Within rVV10, Sr2CaAlN3 [P4/mmm] (remark: doubtful: it includes the strain energy of another functional's geometry) is found to have a formation energy of -0.82 eV per atom.
Within HSE06, Fe5Pb [P-3m1] is found to have a volume of 14.5 Å³ per atom.